We ran HSE06 hybrid DFT on ScPb2TaO6 (space group P21/c) and found that its shortest interatomic distance involving Pb is 2.560 Å.